Calculated properties

Task: estimate the r²SCAN+rVV10 result for the reaction SiMe3(NMe2) → SiMe3* + NMe2* (dissociative adsorption) on uncovered TiN(100) surface (1.16 nm² cell) (remark: this method missed its lab check on barriers; a lower path may exist; its electronic state is in doubt).
Answer: E$_a$ from the adsorbed state 1.25 eV and overall kinetic barrier (largest cumulative energy climb between any state and a later one) 1.25 eV

Task: estimate the RPBE on r²SCAN+rVV10 geometries result for a shorted metal-ferroelectric-metal structure of Pca2_1 ZrO$_2$(111) with Ti(0001) as top and bottom electrodes (6 cation planes thick, hcp Ti strained to fit the film, single domain, polarization counted from cubic fluorite) (remark: the same calculation in HSE06 missed its lab check; the electrode is strained by up to 7.4%; an electrode reconstructed; an interface reacted).
Answer: electron barrier Φ$_e$ at the interface with negative bound polarization charge 0.80 eV, electron injection barrier at the electrode to which the polarization points 0.88 eV, hole Schottky barrier height with polarization pointing away from the interface 3.11 eV and E$_F$ − E$_V$ at the interface that the polarisation points towards 3.03 eV